Computed values

Ca13Nb3Si8O36 (space group P1)
functional: DFT (r2SCAN)
magnetisation: 0.015 T